a free-standing (-111) film of 6 cation layers cut from monoclinic (P21/c) Hf0.5Zr0.5O2, Hf and Zr in alternate planes, with 2 H2O taken up on each face, doped with 2 N for O and 1 O vacancy per 44 Å² cell, dopants in the second cation layer at the face with the higher vacuum level before doping | r²SCAN+rVV10 (remark: not checked against measurements; sensitive to the arrangement of H) | ΔE_vac(doped) − ΔE_vac(undoped), both taken as the originally higher-E_vac face minus the originally lower one: 0.21 eV
Ta4N5 in I4/m, F at a vacancy trap on the N sublattice, most favorable of the nonequivalent N sites, F surrounded by 4 Ta and 12 N, counting the cost of creating the vacancy, chemical potentials of F from gaseous F2 and of N from its elemental phase | RPBE on rescaled r²SCAN geometries (remark: not checked against measurements) | solution energy E_sol excluding zero-point energy: -0.28 eV | ΔE_sol (with r2SCAN ZPE correction): -0.26 eV
rearranged form of amorphous InGaZnO4 with OH, then modified (added HF: 5.2 per nm²), recoil ejection of Zn(OH2) from the surface, kick along the outward normal to the group Zn(OH2) as a whole, which has 2 Zn-O and 2 Zn-F bonds to the surface and whose Zn lies 2.09 Å below the highest atom, 1.16 nm² cell at 0 K, one trajectory after a recoil of 14.45 eV, the departing fragment being the kicked atoms with any ligands that hung on them, less any that have broken away | r²SCAN molecular dynamics (remark: may be off, as the trajectory didn't conserve energy well; a learned potential made the glass) | fragment magnetic moment from atomic-sphere integration, t = 8.8 fs: 0.00 μB | fragment magnetic moment from atomic-sphere integration, t = 17.8 fs: 0.00 μB | fragment magnetic moment from atomic-sphere integration, t = 28.3 fs: 0.00 μB | fragment magnetic moment from atomic-sphere integration, t = 38.8 fs: 0.00 μB | fragment magnetic moment from atomic-sphere integration, t = 52.3 fs: 0.00 μB | fragment magnetic moment from atomic-sphere integration, t = 68.8 fs: 0.18 μB
bare Cu(111), surface Cu atom (bonded to 9 Cu, and to As of the adsorbate; 0.1 Å above the adsorbate-free surface's top heavy atom) beside intact adsorbed AsMe3, coverage 1.14 per nm² | r²SCAN on r²SCAN+rVV10 geometries | Q_Bader of Cu (ground state): -0.01 e | QTAIM charge of Cu in the presence of the core hole, including the hole's charge: 0.50 e
the reaction CH3NH2* → CH3NH* + H* on Al/Ru-terminated RuAl(110) | rev-vdW-DF2 (remark: this method missed its lab check) | energy barrier for the surface reaction from the adsorbed initial state: 1.09 eV | ETS − E(gas-phase reactant): -0.15 eV
Si3N4 on Si(001), Si atom (bonded to 1 H at 1.48 Å, 1 N at 1.80 Å and 2 Si at 2.41 to 2.47 Å; bonded to the added H; 0.5 Å into the Si from the interface) at interstitial H (charge -1; 1.0 Å into the Si from the interface) in a stack | r²SCAN ΔSCF on HSE06 geometries (remark: atoms' shifts narrowly missed their lab check; one small model of the interface; the frozen core made Si's shifts 12% too large in test molecules) | ΔEB(Si 2p) referenced to the mean EB inside the Si without the defect: 0.13 eV
MgO in Fm-3m, complex of a B dopant on a Mg site and a N dopant on an O site (BMg–NO), charge -1, spin 1/2, about Cs symmetry, nucleus: O with 5 Mg at 1.95 to 2.05 Å, 2.81 Å from the atom with the most spin | PBEsol on HSE06 geometries (remark: this charge is never the stable one) | ¹⁷O isotropic hyperfine coupling constant: -36.0 MHz | ¹⁷O anisotropic HFCC A_aniso (A∥ = A_iso + 2A_aniso): -3.88 MHz | ¹⁷O quadrupolar coupling constant CQ: 1.47 MHz | Voronoi spin population of the atom: 0.036 electrons
monoclinic HfO2 in P21/c, S on O's site next to Ti on Hf's site, in its lowest form at each charge | hybrid DFT (HSE06) (remark: the supercell may bias an open shell's anisotropy; not checked against measurements) | ∂E^f/∂ε_biax, (001) plane, tensile ε > 0, q = -2, EF = VBM: -337 meV/% | dE^f/dε under [100] uniaxial tension, charge state -2, EF = EV: -95 meV/%
the reaction N2O* → N2* + O* on Mo(110) precovered with 2.3 (Cp) per nm², 1.75 nm² cell | r²SCAN+rVV10//rev-vdW-DF2 (remark: not checked against measurements; an adsorbed state may be short-lived; it may split as it lands) | ΔEr (each adsorbed species calculated separately): -3.24 eV
an extra Rh atom in amorphous TiSi2O6, charge +1, mean over cells | DFT (r2SCAN) (remark: a learned potential made the glass) | Bader charge of Rh at the start of migration: 0.75 e | net spin moment at the initial site of the migration path: 1 μB | minimum Rh–neighbour separation at the beginning of the migration path: 2.12 Å | host strain energy at the start of the migration path: 1.06 eV
H atom transfer from adsorbed CH3N(CH3)CH2CH2 to the Al-terminated Ni2Al3(10-11) surface, leaving CH3N(CH3)CHCH2* | rev-vdW-DF2 (remark: not checked against measurements) | ΔEr (each adsorbed species calculated separately): -0.06 eV
non-crystalline In–Ga–Zn oxide with [In]:[Ga]:[Zn] = 3:2:1, O atom (of a hydroxyl; neighbours Ga at 1.88 Å (which has 4 O), Zn at 2.07 Å (5 O); H at 0.969 Å; 0.97 Å from the defect) at interstitial H (charge +1; as a hydroxyl; nearest metals Ga at 2.4 Å, Zn at 2.5 Å, Ga at 2.8 Å, Zn at 2.9 Å and Ga at 3.1 Å), spectral broadening 1 eV, measured ZnO peak used as the energy calibration standard | r²SCAN with a full core hole (remark: such values missed their lab check; a learned potential made the glass) | O K-edge onset energy (σ = 0.25 Mb): 533.84 eV | O K-edge XAS intensity-weighted average energy (IWAE, 528–548 eV): 539.23 eV | X-ray absorption peak energy Ep (O K edge, 1st of 2 peaks): 536.1 eV | O K-edge absorption peak energy (2nd of 2 peaks): 539.6 eV
polar orthorhombic Hf0.5Zr0.5O2 (space group 29) with cation-site Sr at 6.25% and compensating O vacancies on 3.12% of the O sublattice, in-plane lattice fixed to the polar phase's (001) plane at +2% biaxial strain, most stable orientation of this phase, one Hf15Zr15Sr2O62 special quasirandom structure | DFT (LDA) (remark: not checked against measurements) | ΔE relative to the polar Pca2_1 film: -17.8 meV per formula unit
m-ZrO2, complex of a C dopant on an O site and a Mg dopant on a Zr site (CO–MgZr), q = +1, S = 1/2, 3-fold coordinated O site with a mean Zr–O distance of 2.09 Å, approximate C1 symmetry | DD-PBE0 on HSE06 geometries (remark: this charge is never the stable one) | total spin population on the C atoms: 0.53 electrons | total spin population on the Mg atoms: 0.08 electrons | total spin population on the O atoms: 0.25 electrons | total spin population on the Zr atoms: 0.14 electrons
splitting of surface-bound CH4 into surface-bound CH3 and H on the Al/Co-terminated (110) face of CoAl already carrying 4.4 AlCl adsorbates per square nanometer, in-plane cell area 0.91 nm² | harmonic transition-state theory on RPBE//rev-vdW-DF2 (remark: the program warned about an electronic state; the reactant is unbound in this method, so this means little) | log10 of the forward rate coefficient in s⁻¹ at 200 °C: 2.4 | log10 of the forward rate coefficient in s⁻¹ at 300 °C: 3.8 | log10 of the forward rate coefficient in s⁻¹ at 400 °C: 4.8
adsorbate-free (100) surface of Si0.5Ge0.5 with p(2×2)-ordered tilted dimers, surface Si atom (bonded to Si and 2 Ge, and to C of the adsorbate; 0.5 Å below the adsorbate-free surface's top heavy atom) beside intact adsorbed C2H4, surface coverage 0.82 nm⁻² | r²SCAN ΔSCF on r²SCAN+rVV10 geometries (remark: one random arrangement of the alloy) | Si 2p3/2 binding energy (referenced to the vacuum level of the adsorbate-free surface, calibrated to one measured line): 103.97 eV | Si 2p3/2 core-level shift with respect to the substrate line: -0.23 eV | Si 2p3/2 BE shift from the substrate line (initial-state part only): -0.36 eV | final-state contribution to the Si 2p3/2 core-level shift relative to the substrate peak: 0.13 eV
gas-phase dissociative ionization e⁻ + SnMe3(NSi2H6) → SnMe3⁺ + NSi2H6 + 2 e⁻ | CCSD(T)//ωB97X-D3(BJ) (remark: not checked against measurements) | thermodynamic threshold (T = 0 K): 10.27 eV
near-interface O vacancy in a-Al2O3/β-Ga2O3(-201), 3.1 Å into the β-Ga2O3 from interface 2, total charge +1, reaction: H in the O vacancy → the vacancy + H on a nearby anion | r²SCAN + harmonic transition-state theory (remark: one path at one site in one model; only H's modes are counted; no tunnelling; not checked against measurements) | KIE (kH/kD) of the forward reaction at 125 °C: 1.7 | KIE (kH/kD) of the forward reaction at 400 °C: 1.5 | hydrogen/deuterium rate ratio of the back reaction at 125 °C: 4.2 | hydrogen/deuterium rate ratio of the back reaction at 400 °C: 2.4
amorphous In-Ga oxide (In:Ga = 2:1), O atom (bonded to 4 In; 3.64 Å from the defect) at interstitial H (charge -1; as H on metal; nearest metals In at 1.9 Å, In at 2.0 Å, In at 2.3 Å, Ga at 3.2 Å and In at 3.3 Å) | HSE06 on r²SCAN geometries (remark: such values missed their lab check; a learned potential made the glass; usually not the lowest form at this charge) | ¹⁷O C_Q: -1.83 MHz
gaseous RhCp(NCMe), name: (acetonitrile)(cyclopentadienyl)rhodium | B2GP-PLYP-D3(BJ)//ωB97X-D3(BJ) (remark: not checked against measurements; the ion may have a lower form) | AEA: 0.97 eV
Ge(100)(2×1) with 0.5 ML SH and 0.5 ML H paired on each dimer, with SH confined to one side of the row, C atom (in C2H5Zn; bonded to 3 H and C) of the adsorbed product of the step S-H* + ZnEt2 → S-ZnEt* + C2H6, surface coverage 0.78 nm⁻² | r²SCAN ΔSCF on r²SCAN+rVV10 geometries (remark: its lab check passed, but had no case like this; the product may have lower forms) | C 1s binding energy (referenced to the vacuum level of the adsorbate-free surface, calibrated to one measured line): 289.35 eV
substitutional Sb on the Ru site in amorphous Ru50Zr50, avg. over sites | PBEsol on r²SCAN geometries (remark: the same calculation in r2SCAN missed its lab check; a learned potential made the glass; some hops differ from the host atom's; sites were chosen for an easy hop of the host's atom) | activation energy of the vacancy hop relative to that of Ru itself (difference in barriers minus vacancy binding): -0.23 eV
alpha-Al2O3, interstitial Au atom (Au_{i}), energetically preferred configuration in each charge state | DFT (r2SCAN) (remark: a doubtful state; not checked against measurements) | trap level Et − Ev (+1/-1): 4.79 eV | pressure coefficient of ε(+1/-1) − EV: 7 meV/GPa | linear pressure coefficient of E_CBM − ε(+1/-1): 42 meV/GPa
non-crystalline In–Ga–Zn oxide with [In]:[Ga]:[Zn] = 1:1:4, O atom (neighbours Zn at 1.92 Å (which has 4 O), Zn at 2.04 Å (4 O), Ga at 2.08 Å (4 O), In at 2.12 Å (5 O); 2.49 Å from the defect) at an O vacancy (charge 0; the missing O was bonded to 2 Ga and 2 Zn; nearest metals Ga at 1.5 Å, Ga at 1.6 Å, Zn at 2.5 Å, Zn at 2.8 Å and Zn at 3.3 Å) | LAK ΔSCF on r²SCAN geometries (remark: not checked against measurements; a learned potential made the glass; includes a lasting rearrangement of the glass) | core-electron binding energy shift ΔCEBE of O 1s from the O mean in the defect-free film: -0.06 eV
wurtzite GaN, complex of a Mn dopant on a Ga site and an interstitial Li atom (Mn_{Ga}–Li_{i}), charge 0, spin 5/2, about Cs symmetry, nucleus: Ga with 4 N at 1.90 to 2.02 Å and 1 Li at 2.33 Å, 3.42 Å from the atom with the most spin, mean of 2 alike | DD-PBE0 on HSE06 geometries | ⁶⁹Ga nuclear quadrupole coupling eQV_zz/h: 24.5 MHz | Voronoi spin population of the atom: 0.009 electrons
reaction CO* → C* + O* on Al-terminated γ-TiAl(110) precovered with 17.5 Al per nm², in-plane cell area 1.37 nm² | rev-vdW-DF2 (remark: this method missed its lab check on clean surfaces' barriers) | energy barrier for the surface reaction from the adsorbed initial state: 0.10 eV | reverse barrier referenced to the products adsorbed separately: 1.83 eV | ETS − E(gas-phase reactant): -0.63 eV | transition-state destabilisation relative to the clean surface, both energies referenced to the gas (positive = less stable): 0.62 eV
bare Ag(111), reaction AlMe3 → AlMe2* + Me* (dissociative adsorption), 1.15 nm² cell | r²SCAN+rVV10 | R(Al-C) in the transition-state geometry, bond broken: 3.17 Å | minimum possible magnitude of the imaginary frequency at the saddle point: 45 cm-1
reaction Ru(tmm)(CO)3(g) + 6 O2(g) → Ru(s) + 5 CO2(g) + 2 CO(g) + 3 H2O(g), tmm: trimethylenemethane | CCSD(T) with measured sublimation enthalpies | reaction enthalpy ΔH at T = 298 K: -25.98 eV
amorphous Ga-Zn mixed oxide with a molar Ga-to-Zn ratio of 1:2, Ga atom (bonded to 5 O at 1.91 to 1.99 Å), defect-free, melt-quenched sample 6 | DFT (r2SCAN) (remark: such values missed their lab check; a learned potential made the glass) | gallium-71 quadrupolar coupling C_Q: 10.6 MHz | EFG tensor asymmetry: 0.48
amorphous Ga-Zn oxide (Ga:Zn = 1:1), O atom (bonded to 1 Ga and 3 Zn; 3.08 Å from the defect) at interstitial H (charge +1; as a hydroxyl; nearest metals Zn at 2.4 Å, Zn at 2.4 Å, Zn at 2.4 Å, Zn at 2.7 Å and Ga at 2.7 Å) | DFT (r2SCAN) (remark: such values missed their lab check; a learned potential made the glass; the sign means little, as η is near 1) | ¹⁷O C_Q: -2.89 MHz | EFG tensor asymmetry: 0.90
(0001)-oriented AlN with three-quarters of a monolayer of fluorine atoms, referenced to the topmost aluminum layer, C atom (bonded to 3 H and Si, and to Al of the surface; one of 2 alike) of intact adsorbed SiMe3Cl, surface coverage 1.00 nm⁻² | PBEsol ΔSCF on r²SCAN+rVV10 geometries (remark: its lab check passed, but had no case like this; the slab has an unscreened polarization field; the slab's own field lowers the top's lines by roughly 0.55 eV against the substrate's; at best metastable, as a reacted form is lower; a bond of the surface opens) | C 1s binding energy (referenced to the vacuum level of the adsorbate-free surface, calibrated to one measured line): 290.80 eV
zinc-blende InP in F-43m, K on In's site, charge -2, K relaxed off the site, no free-carrier scattering, 1e20 defects/cm³ | r²SCAN + T-matrix and Boltzmann transport (remark: this method missed its lab check on dopants that give free carriers; the defect's scattering is probably a little low) | average inverse phonon lifetime due to defects at 0.5 THz: 0.31 ns⁻¹ | average inverse phonon lifetime due to defects at 1 THz: 11 ns⁻¹ | average inverse phonon lifetime due to defects at 1.5 THz: 130 ns⁻¹ | average inverse phonon lifetime due to defects at 2 THz: 77 ns⁻¹ | average inverse phonon lifetime due to defects at 3 THz: 64 ns⁻¹